r2SCAN meta-GGA run on La5Sb [Cmmm] finished: theoretical band gap including spin-orbit coupling = 0.00 eV
r²SCAN+rVV10 run on HfAg3Te4 [P-43m] finished: theoretical band gap including spin-orbit coupling = 0.00 eV
r2SCAN meta-GGA run on Sn9Ca2Sr [P4/mmm] finished: theoretical band gap including spin-orbit coupling = 0.00 eV
r2SCAN meta-GGA run on In3Pt12Mo [P4/mmm] finished: theoretical band gap including spin-orbit coupling = 0.00 eV
HSE06 hybrid DFT run on MgXe2 [P4/nmm] finished: theoretical band gap including spin-orbit coupling = 0.00 eV
r2SCAN meta-GGA run on Pt2Mn [I4_1/amd] finished: theoretical band gap including spin-orbit coupling = 0.00 eV
r2SCAN meta-GGA run on PtIr5Hf2 [Pbam] finished: theoretical band gap including spin-orbit coupling = 0.00 eV
r2SCAN meta-GGA run on ZnHf6Se2 [P-62m] finished: theoretical band gap including spin-orbit coupling = 0.00 eV
HSE06 hybrid DFT run on TaPd2Te3 [P21/m] finished: theoretical band gap including spin-orbit coupling = 0.00 eV
HSE06 hybrid DFT run on AlSbSe4 [C2/m] finished: theoretical band gap including spin-orbit coupling = 0.00 eV
HSE06 hybrid DFT run on Sc3SbTe3 [I4_132] finished: theoretical band gap including spin-orbit coupling = 0.00 eV
r2SCAN meta-GGA run on HfTi2Ni3PdAs4 [Pm] finished: theoretical band gap including spin-orbit coupling = 0.00 eV